Calculated properties

Task: estimate the PW6B95-D3(BJ)//ωB97X-D3(BJ) result for the gas-phase reaction SiHCl<sub>3</sub> + CH<sub>3</sub>CH(CH<sub>3</sub>)OH → SiHCl<sub>2</sub>OCH(CH<sub>3</sub>)<sub>2</sub> + HCl (remark: the same calculation in ωB97M-V missed its lab check on activation energies).
Answer: enthalpy of activation at 298 K (singlet pathway, from separated reactants) 39.1 kJ/mol